With rev-vdW-DF2, we obtain for Ge₄SSe₂Te (space group Pm) a lattice parameter a of 4.468 Å, a unit-cell parameter b of 3.919 Å and a lattice parameter c of 11.01 Å. With GGA-PBEsol, we obtain for an As_Se center (next to 2 Sn and 1 Ti) in TiSn₃S₆Se₂ (space group Cm) (1-in-4 replacement) a lattice parameter a of 12.08 Å, a unit-cell parameter b of 7.554 Å, a lattice parameter c of 7.180 Å, an avg. dopant–NN distance (3 neighbors) of 2.761 Å and a change in cell volume per atom of -1.036 %. With PBE+D3(BJ), we obtain for 4H-SnS₂ a lattice parameter a of 3.667 Å, a lattice parameter c of 11.61 Å, a density of 4.492 g cm⁻³, a mean nearest-neighbour (NN) spacing of 2.582 Å and a mean layer spacing of 5.804 Å. In the lab, SnS2 (P63mc) shows a = 3.65, c = 11.8 Å (berndtite-4H). In the lab, SnS2 (hexagonal, P-3m1) shows a density of 4.5 g/cm³. With GGA-PBE, we obtain for Li2MgMn3O8 (space group R-3m) a lattice parameter a of 5.769 Å and a lattice parameter c of 14.66 Å. Calculations on WIrO6 (space group P4/mmm) with r²SCAN yield a lattice parameter a of 5.353 Å and a lattice parameter c of 3.776 Å. With GGA-PBE, we obtain for a film with its surfaces parallel to the (001) planes of Rh (approximately 12 Å thick) a lattice parameter a of 2.708 Å, a mean nearest-neighbour (NN) spacing of 2.671 Å and a geometric thickness (center to center of the outermost atoms) of 9.433 Å. Calculations on Zn₆S₂SeTe₃ (space group P3m1) with GGA-PBEsol yield a lattice parameter a of 4.066 Å and a lattice parameter c of 20.03 Å. Calculations on In₆PAs₅ (space group P1) with r²SCAN yield a lattice parameter a of 4.290 Å, a unit-cell parameter b of 7.044 Å and a lattice parameter c of 11.34 Å. Calculations on YSc₃In₂N₆ (space group Pmm2) with GGA-PBEsol yield a lattice parameter a of 3.264 Å, a unit-cell parameter b of 4.619 Å and a lattice parameter c of 9.708 Å. Calculations on SnGe₄Si₇ (space group Cm) with r²SCAN yield a lattice parameter a of 20.59 Å, a unit-cell parameter b of 3.960 Å, a lattice parameter c of 6.870 Å and an angle between the a and c axes of the conventional cell of 109.5 degrees. Calculations on Cd4S3Se (space group P3m1) with r²SCAN yield a lattice parameter a of 4.207 Å, a lattice parameter c of 13.72 Å, a density of 4.933 g cm⁻³, a mean nearest-neighbour (NN) spacing of 2.560 Å and a mean Se–neighbor distance (4 nearest neighbors) of 2.632 Å. With GGA-PBEsol, we obtain for normal spinel Mg₂TiO₄ a lattice parameter a of 8.379 Å. Experimentally, it has a = 8.44 Å (spinel, inverse spinel). With GGA-PBE, we obtain for RbNaH₂O₂ (space group Pm) a lattice parameter a of 4.289 Å, a unit-cell parameter b of 4.126 Å, a lattice parameter c of 6.126 Å, a density of 2.293 g cm⁻³, a mean nearest-neighbour (NN) spacing of 1.507 Å and a mean Rb–neighbor distance (15 nearest neighbors) of 3.155 Å. With GGA-PBE, we obtain for AlN a lattice parameter a of 3.129 Å, a lattice parameter c of 5.016 Å, a density of 3.201 g cm⁻³, a mean nearest-neighbour (NN) spacing of 1.902 Å and a minimum nearest-neighbour distance of 1.902 Å. As measured, AlN (P63mc) has a = 3.112 Å (wurtzite) and a density of 3.25 g/cm³ (hexagonal, 293 K). With r²SCAN, we obtain for a Te_S center in a sheet of Hf₃Se₅S (1-in-4 replacement) a lattice parameter a of 6.510 Å, a geometric thickness (center to center of the outermost atoms) of 3.476 Å, an avg. dopant–NN distance (3 neighbors) of 2.890 Å and a change in the in-plane area per atom of 0.769 %. Calculations on GeSi₂O₆ (space group C2) with GGA-PBEsol yield a lattice parameter a of 8.666 Å, a unit-cell parameter b of 4.931 Å, a lattice parameter c of 5.511 Å and an angle between the a and c axes of the conventional cell of 90.65 degrees. With GGA-PBE, we obtain for InAs (space group I4̄m2) a lattice parameter a of 5.500 Å, a lattice parameter c of 3.103 Å, a density of 6.715 g cm⁻³, a mean nearest-neighbour (NN) spacing of 2.857 Å and a mean As–neighbor distance (6 nearest neighbors) of 2.939 Å. In experiments on InAs (zincblende, F-43m), the density is 5.667 g/cm³. Calculations on a Ga_Si center in Ge₃Si₃N₈ (space group R3) (1-in-6 replacement) with GGA-PBE yield a lattice parameter a of 9.508 Å, a lattice parameter c of 5.836 Å, an avg. dopant–NN distance (4 neighbors) of 1.942 Å and a change in cell volume per atom of 2.210 %. With rev-vdW-DF2, we obtain for Fe₂PCl (space group P4mm) a lattice parameter a of 3.438 Å, a lattice parameter c of 5.664 Å, a density of 4.417 g cm⁻³, a mean nearest-neighbour (NN) spacing of 2.313 Å and a mean layer spacing of 5.664 Å. Calculations on LiGaTe2 (space group R3m) with GGA-PBE yield a lattice parameter a of 4.411 Å and a lattice parameter c of 21.82 Å. With r²SCAN, we obtain for a P_S center in Cu₂S (space group P4₃2₁2) (doped with 6.25% phosphorus) a lattice parameter a of 4.058 Å, a lattice parameter c of 10.61 Å, an avg. dopant–NN distance (6 neighbors) of 2.269 Å and a change in cell volume per atom of 0.060 %. With PBE+D3(BJ), we obtain for Ge substituting for Ga (next to 1 In and 3 Se) in In2Ga2SSe3 (space group P3m1) (under +1% of biaxial strain in the (0001) plane (on the ordered crystal's own axes), 1 in 8) a lattice parameter a of 3.889 Å, a lattice parameter c of 16.06 Å, an avg. dopant–NN distance (4 neighbors) of 2.602 Å and a change in cell volume per atom of -0.011 %. Calculations on In₃GaP₄ (space group R3m) with GGA-PBEsol yield a lattice parameter a of 4.079 Å and a lattice parameter c of 40.06 Å. Calculations on CdAl (space group R3̄m) with GGA-PBEsol yield a lattice parameter a of 2.956 Å, a lattice parameter c of 14.93 Å, a density of 6.147 g cm⁻³, a mean nearest-neighbour (NN) spacing of 2.956 Å and a minimum nearest-neighbour distance of 2.956 Å.